Calculated properties

tetragonal yttrium niobate (space group I4<sub>1</sub>/a), +1.6% biaxial strain in the (001) plane by DFT-PBEsol (remark: without LO-TO splitting) → maximum zone-center phonon frequency (no LO-TO splitting) 773 cm^-1 [lab value: unstrained YNbO4 (M fergusonite (monoclinic), C2/c): highest zone-centre phonon = 832 cm⁻¹ (Raman-active modes only, Raman spectroscopy)]
SnMo4S3Se7 (space group P3m1) by DFT (LDA) → N(E) within ~0.4 eV of E<sub>F</sub> 0.586 states/eV per atom
MgCu<sub>2</sub>SiS<sub>2</sub>TeSe (space group P1) by r²SCAN+D3(BJ) (remark: doubtful: it includes the strain energy of another functional's geometry) → formation energy -0.66 eV per atom
rutile stannic oxide, -1.2% biaxial strain in the (100) plane by PET-OMat-S+D3(BJ) (machine-learned potential) → E<sub>strained</sub> − E<sub>unstrained</sub> 2.606 meV atom⁻¹, avg. in-plane stress (+ = tension) -3.072 GPa
MgAsSe3 (space group R-3) by HSE06+D3 → computed energy gap 2.49 eV
Ti<sub>2</sub>NbAl<sub>5</sub> (space group Pmmm) by DFT-HSE06 (remark: doubtful: it includes the strain energy of another functional's geometry) → formation energy -0.47 eV per atom
Mg<sub>2</sub>NbN<sub>3</sub> (space group C2/c) by DFT-PBEsol → min. optical phonon freq. at Γ (imag. as negative) 137.7 cm^-1, κ<sub>l</sub>,avg (300 K) 20.51 W m⁻¹ K⁻¹, isotopically pure lattice thermal conductivity κ<sub>pure</sub> at 300 K, averaged over x, y and z 20.77 W m⁻¹ K⁻¹
K<sub>2</sub>SnTaO<sub>6</sub> (space group Fm-3m) by DFT-HSE06 → computed energy gap 0.00 eV
Al4SbBi3 (space group P-43m) by DFT-HSE06 → cell volume per atom 31.3 Å3/atom
RbInS<sub>2</sub> (space group I4/mcm), on the lattice of KInS2 by CAM-B3LYP → computed minimum direct band gap 6.059 eV
ScHfNi (space group P4/nmm) by DFT-r2SCAN → calculated density 7.970 g cm⁻³, average distance from each atom to its closest neighbor 2.494 angstrom, lattice parameter a 4.377 angstrom, lattice constant c 6.136 angstrom, avg. 1NN shell distance (Sc site) 2.465 angstrom
MoPtAl2 (space group P4/mmm), -3% biaxial strain in the (001) plane by DFT-r2SCAN → lattice parameter a 4.042 angstrom, lattice constant c 3.530 angstrom, calculated density 9.932 g cm⁻³, average distance from each atom to its closest neighbor 2.683 angstrom, min. Pt–1NN distance 2.683 angstrom, maximum first-shell Pt–neighbour separation r<sub>max</sub> 3.530 angstrom